- ZnCdGa2O5 (space group R3m), 2 + 2 superlattice: DFT-r2SCAN volume 11.8 Å³ per atom